DFT results

monoclinic C2H8Co3O10S2 in P21/c | r2SCAN+rVV10 | net spin moment 0.00 μB/atom
orthorhombic Rb2CePd3S6 in Fmmm | r2SCAN+rVV10 | conduction-band density-of-states effective mass 11 mₑ | conduction-band effective DOS at 300 K 9.8e+20 cm^-3 | energy separation to the next conduction band 0.00 eV | m_h* 3.6 mₑ | m_dh* 6.7 mₑ | N_V (300 K) 4.3e+20 cm^-3
W6Ni6C in Fd-3m | DFT (r2SCAN) | bulk elastic modulus 314 GPa
tetragonal MgCr2Pd9 in P4/mmm | DFT (r2SCAN) | largest local spin moment inside an integration sphere 3.41 μ_B